Formula, Symmetry, System, Functional, Remark, Result
adsorbed cyclic CH2CH2CHCHCH on the Ti5Si3(0001) surface exposing both Si and Ti, -, -, r2SCAN+rVV10//rev-vdW-DF2, "the same calculation in rev-vdW-DF2 missed its lab check; run without spin, with rev-vdW-DF2's change with spin added; the program warned about an electronic state", energy of formation from CH4(g) and H2(g) 3.85 eV
amorphous In-Ga oxide (In:Ga = 2:1), -, "O atom (bonded to 1 In and 2 Ga; 2.77 Å from the defect) at interstitial H (charge -1; as a hydroxyl; nearest metals Ga at 2.5 Å, In at 2.6 Å, In at 2.7 Å, Ga at 2.8 Å and In at 3.5 Å)", r²SCAN, "such values missed their lab check; a learned potential made the glass; it may ionize in a larger cell; metals trap two of the electrons, and in HSE06 such forms are almost never as stable as charge +1; the sign means little, as η is near 1", nuclear quadrupole coupling constant C_Q of ¹⁷O 3.41 MHz; ηQ 0.95
"HfO2(001) (monoclinic, fluorinated, bridging F: 7.6 nm⁻²)", -, "C atom (in C6H15O3Si; bonded to 2 H, O and C; one of 3 alike) of reacted Si(OEt)4 (split into C6H15O3Si (on Hf and O) and C2H5O (on Hf)), coverage 0.95 × 10¹⁴ cm⁻²", r2SCAN+rVV10, "one of several forms of this termination; the surface is metastable, as it has a lower form; other products may be lower", C-H bond distance 1.09 Å; C-O bond distance 1.43 Å; bond distance R(C–C) 1.51 Å; vertical distance above the highest heavy atom of the adsorbate-free surface 2.4 Å
monoclinic diarsenic triselenide, C2/m, Au_i, DD-RSH-CAM, a lower state may be missing; this method missed its lab check, most positive thermodynamically stable charge state 1 e; lowest stable charge state -1 e
reaction Ir(C2H4)2(Cp)* → Ir(C2H4)(Cp)* + C2H4* on Ir(211) precovered with 5.5 H per nm², -, lateral cell area: 1.82 nm², harmonic transition-state theory on optB88-vdW//rev-vdW-DF2, "the same calculation in rev-vdW-DF2 missed its lab check on clean surfaces' barriers; may be too fast, as any rise to the separated fragments isn't counted", "log10 γ (reaction probability per gas-phase collision with the surface, no blocking by the layer, 300 °C) 0.0"
otherwise H-passivated C(110) diamond surface, -, "reaction SiH2(g) → SiH2* (addition to dangling bonds; one Si atom bonds to the bare site) at a bare C atom, H bonded to a neighbouring C, A = 1.07 nm² per cell", HSE06-D3(BJ)//r2SCAN+rVV10, not checked against measurements; a structure isn't fully relaxed, reaction energy from separated reactants to product -2.47 eV
bare ZrN(100), -, "ordered monolayer of the thiol C4H10S (R-SH → RS* + ½ H2, R = butyl)", r2SCAN+rVV10 on rev-vdW-DF2 geometries, this kind of calculation missed its lab check, "coverage Γ of lowest E per molecule (tested at 3.18, 3.82 and 4.77) 3.18 molecules/nm²"
c-elemental silicon, -, "Te_Si-Zn_Si associate, lowest-energy structure taken separately for each charge", HSE, a charge isn't stable at this strain, "thermodynamic transition level +1/0 above the valence band edge for -2% biaxial strain on (001), in the most stable defect orientation -0.003 eV; thermodynamic transition level +1/0 above the valence band edge for +2% biaxial strain on (001), in the most stable defect orientation -0.065 eV; Fermi level above EV at which the stable charge state changes between +1 and 0, for the lowest-energy defect orientation at -1% strain under uniaxial stress along [110] -0.008 eV"
a-In-Zn-O (cation ratio In:Zn = 1:2), -, hydroxyl's O at interstitial H (charge -1; with two electrons trapped on metals), HSE06 on r2SCAN geometries, such values missed their lab check; a learned potential made the glass; most sites may ionize in a larger cell; most sites include a lasting rearrangement of the glass; most sites are probably less stable than at charge +1, "¹⁷O NMR quadrupolar coupling magnitude abs(C_Q), averaged over 29 sites 5.57 MHz; minimum magnitude of the ¹⁷O quadrupolar coupling constant C_Q over 29 sites 2.90 MHz; max abs(C_Q) of ¹⁷O over 29 sites 7.56 MHz; ¹⁷O NQCC (C_Q) magnitude scatter (1σ, N = 29 sites) 1.21 MHz; ¹⁷O C_Q magnitude (mean of the 5 sites with 2 In and 1 Zn neighbors) 4.78 MHz; ¹⁷O C_Q magnitude (mean of the 4 sites with 1 In and 1 Zn neighbors) 6.13 MHz"
α-aluminum(III) oxide, R-3c, "Ga_Al-H_i associate, spin state with total moment 0 μB for defect charge +1 and 1 μB for defect charge 0, metastable form of the defect at charge +1", HSE, one charge is never the lowest (negative U); one vibration describes it poorly; from an extrapolated curve; such values missed their lab check, "Huang-Rhys parameter for charge state 0, from the relaxed geometry of charge state +1 57"
SF6 on α-cristobalite SiO2(101) with 4.9 F/nm², -, associative (non-dissociative) adsorption at 0.61 nm⁻², HSE06-D3//r2SCAN+rVV10, not checked against measurements, "E_slab+ads − E_slab − E_ads,free -0.23 eV"
"initially unmodified, bare monoclinic WO3(001) in which 3.7 O per square nanometre have each given way to 2 Br", -, A = 1.08 nm² per surface cell, r2SCAN+rVV10, -, valence band maximum of the slab's upper half relative to vacuum -7.26 eV; LUMO level of the upper half of the slab relative to vacuum -6.21 eV
a-In-Ga-O (cation ratio In:Ga = 1:2), -, "Ga atom (bonded to 5 O at 1.83 to 2.04 Å), pristine structure from quench run 3", r²SCAN, such values missed their lab check; a learned potential made the glass, C_Q (e²qQ/h) of ⁷¹Ga -19.4 MHz; ηQ 0.44
a-Ga-Zn-O (cation ratio Ga:Zn = 1:2), -, "O atom (bonded to 1 Ga and 3 Zn; 3.31 Å from the defect) at an O vacancy holding one H (charge -1; as H on metal; the missing O was bonded to 1 Ga and 3 Zn; nearest metals Zn at 1.3 Å, Ga at 1.7 Å, Zn at 2.0 Å, Zn at 2.1 Å and Zn at 3.2 Å)", HSE06 on r2SCAN geometries, "such values missed their lab check; a learned potential made the glass; it may ionize in a larger cell; metals trap two of the electrons, and in HSE06 such forms are almost never as stable as charge +1", nuclear quadrupole coupling constant C_Q of ¹⁷O 3.63 MHz
"hydroxylated monoclinic ZrO2(-111), with 4.5 bridging OH per nm²", -, "surface O atom (bonded to Zr, and to Si of the adsorbate; 0.4 Å above the adsorbate-free surface's top heavy atom) beside the adsorbed product of the step O-H* + SiH2Cl2 → O-SiH2Cl* + HCl, coverage 0.75 per nm²", r2SCAN+rVV10, the product may have lower forms, O-Zr bond distance 2.05 Å; length of the O-Si bond to the adsorbed species 1.63 Å
"Ge(111), with one H on each top Ge atom", -, "band of the symmetric Si-C stretch of CH3 bonded to Si (one mode per cell) at the reacting site after the step Ge-H* + SiMe3(NMe2) → Ge-SiMe3* + HNMe2, 1.2 nm² cell", GGA-PBEsol, the product may have lower forms, harmonic wavenumber 616 cm^-1
fluorite ceric oxide, -, Ca_Ce, DD-RSH-CAM, -, dNN(Ca–O) at q = +2 2.22 Å; off-center displacement of Ca (charge state +2) 0.43 Å; dNN(Ca–O) at q = +1 2.25 Å; off-center displacement of Ca (charge state +1) 0.36 Å; dNN(Ca–O) at q = -2 2.46 Å; off-center displacement of Ca (charge state -2) 0.00 Å
antipolar Pbca-HfO2 with 6.25% of the host cations replaced by magnesium and 6.25% by molybdenum, -, "no applied stress, one SQS realization with cell contents Hf28Mg2Mo2O64", r²SCAN, not checked against measurements, ΔE vs. Pca2_1 -6.3 meV per formula unit
orthorhombic iridium monosilicide, Pnma, Mn_Si, r²SCAN, not checked against measurements, solution energy of Mn relative to bulk Mn and bulk Si 1.81 eV
C-type O3Y2, -, "Y-site Mn, 6-fold O-coordinated Y site, mean distance 2.28 Å, total magnetic moment 3 μB for q = +1 and 4 μB for q = 0", HSE, "the host also self-traps holes; such barriers missed their lab check, and real ones can be far lower", "hole capture barrier Eb (classical, CCD, initial charge state q = 0) 0.05 eV; Marcus barrier height for hole trapping at the defect with charge 0 0.02 eV"
reaction Si(CH3)2(N(CH3)2)* → Si(CH3)(N(CH3)2)* + CH3* on W(110), -, -, optB88-vdW//rev-vdW-DF2, not checked against measurements, reaction energy for separately adsorbed reactants and products -0.45 eV
"In-Ga-Zn oxide (amorphous, 1:4:1 metal atomic ratio)", -, "O atom (bonded to 1 In and 2 Ga; 3.14 Å from the defect) at an O vacancy (charge +2; the missing O was bonded to 1 In and 3 Ga; nearest metals Ga at 2.1 Å, Ga at 2.2 Å, Ga at 2.3 Å, In at 2.5 Å and Ga at 3.1 Å)", LAK on r2SCAN geometries, such values missed their lab check; a learned potential made the glass; includes a lasting rearrangement of the glass, nuclear quadrupole coupling constant C_Q of ¹⁷O 4.76 MHz
gas-phase protolysis Sc(Me-amd)Cp2 + HCOOH → Sc(HCOO)Cp2 + HMe-amd, -, "HMe-amd: N,N'-dimethylacetamidine, Me-amd: N,N'-dimethylacetamidinate", r2SCAN-D4//ωB97X-D3(BJ), the same calculation in ωB97M-V missed its lab check on transition metals' reaction enthalpies, ΔH of reaction at 298 K -51.1 kJ/mol
wurtzite ZnO, P63mc, "Al on Zn's site next to Sn on Zn's site, charge +1, Cs symmetry, atom: the defect's Al, with 4 O as neighbours", r²SCAN, the structure may be metastable in r2SCAN, highest local vibrational mode (LVM) frequency with only this atom allowed to move 521 cm^-1; second-highest vibrational wavenumber from the single-atom partial Hessian (all other atoms frozen) 510 cm^-1; Einstein-oscillator wavenumber ν̃_E for one atom vibrating along its axis of smallest force constant in an otherwise rigid lattice 492 cm^-1
water-induced Si-O bond cleavage of the Si(CF3)(OH)2-OSiH3 cluster (low-k film or silane monolayer model) in aqueous solution, -, "associative mechanism, in pure water, 3 extra water molecules treated explicitly", r2SCAN-D4/SMD//B3LYP-D4, this method missed its lab check, Gibbs energy of activation at 25 °C taken as the largest increase from the reactants or any preceding minimum 41.6 kJ/mol; log10 of the Eyring rate constant per bond (s⁻¹) in pure water at 25 °C 5.5
(2×1)-reconstructed Si0.5Ge0.5(100) surface with each dimer atom terminated by one hydrogen atom, -, "etch step (*Si)GeH3 + H(g) → *Si• + GeH4(g) (H• breaking the last Ge-Si back bond, from the Ge side; once the site has reacted with 2 H2), initial bond lengths at the reacting Ge: Ge–H 1.53, 1.53 and 1.54, Ge–Si 2.40 Å, cleaved bond 2.40 Å, 1.22 nm² supercell", r2SCAN+rVV10, not checked against measurements; may include the relief of strain in an etched pit; one random arrangement of the alloy, E(separated products) − E(separated reactants) -1.35 eV; reaction energy from separated reactants to adsorbed products -1.60 eV; desorption energy of the gas-phase product 0.25 eV
"(111) facet of In2O3 in the bixbyite structure, hydroxylated to 3.4 bridging OH per nm²", -, "C atom (in CH4InO; bonded to 3 H and In) of the adsorbed product of the step O-InMe2* + H2O → O-InMe(OH)* + CH4 (earlier: InMe3 binds at O-H and loses Me as CH4), coverage 0.56 × 10¹⁴ cm⁻²", PBEsol ΔSCF on r2SCAN+rVV10 geometries, "its lab check passed, but had no case like this; the product may have lower forms", "C 1s binding energy (referenced to the vacuum level of the adsorbate-free surface, calibrated to one measured line) 288.81 eV"
a-Ga-Zn-O (cation ratio Ga:Zn = 1:5), -, "O atom (neighbours Zn at 1.88 Å (which has 3 O), Ga at 1.94 Å (4 O), Zn at 2.13 Å (5 O), Zn at 2.15 Å (4 O); 2.12 Å from the defect) at an O vacancy (charge +2; the missing O was bonded to 4 Zn; nearest metals Zn at 1.9 Å, Zn at 2.0 Å, Zn at 2.3 Å, Zn at 2.4 Å and Ga at 2.9 Å)", LAK with a full core hole on r2SCAN geometries, such values missed their lab check; a learned potential made the glass, O K-edge NEXAFS onset shift referenced to the same atom without the defect -0.16 eV; shift in the center of gravity of the O K-edge absorption relative to the same atom without the defect -0.21 eV
wet-etch step in which aqueous OH⁻ breaks the Si-Ge bond of the SiGe cluster model Si(OH)3-Ge(SiH3)3, -, "3 additional explicit water molecules, 1 M etchant, associative mechanism", LC-ωPBE-D3(BJ)/SMD//B3LYP-D4, this method missed its lab check; the change with temperature is unreliable; ωB97M-V's barriers for Ge and SiGe are far above those from measured etch rates, log10 of the Eyring rate constant per bond (s⁻¹) at 80 °C and 1 M etchant 4.1
intermediate in the aqueous cleavage of the Si-N bond of Si(OPO(OH)2)(OH)2-NHSiH3 (a cluster model of nitride in phosphoric acid) by H3PO4 with H3O⁺, -, "3 further explicit waters, etchant at 1 mol/L, its parts already together, associative path; at this point: adduct", ωB97M-V/SMD//B3LYP-D4, -, Si(central)–N(leaving) Wiberg index 0.43; q_IAO(central Si) 1.87 e; intrinsic atomic orbital (IAO) charge of the departing nitrogen -0.93 e
a free-standing (001) film of 6 cation layers cut from tetragonal (P42/nmc) Hf0.5Zr0.5O2, -, "indexed on a 3.6 × 3.6 × 5.2 Å cell, Hf and Zr in alternate planes, at +1.5% biaxial strain, bare", r2SCAN+rVV10, not checked against measurements, "in-plane stress σ along the 5.14 Å cell vector (bulk reference at the same strain, + tensile, − compressive) 8.76 GPa; in-plane stress σ orthogonal to the 5.14 Å cell vector (bulk reference at the same strain, + tensile, − compressive) 8.74 GPa; magnitude of σxy in the identically strained bulk (x along the 5.14 Å cell edge, y in-plane) 0.03 GPa"
[As(H2PO4)2(OH)4]- (solvent: water), -, "octahedral, singlet, ligand bound by 2 phosphoryl O, protonated at phosphoryl O ×4; ligand, in any protonation state: phosphate", ωB97M-V/SMD//B3LYP-D4 with no outer waters, -, lowest As–O(P) Wiberg bond order 0.46; highest Wiberg bond order from As to the ligand's phosphoryl O 0.53; min. As–O(hydroxo) Wiberg bond order (WBO) 0.61; max. WBI(As–OH) 0.67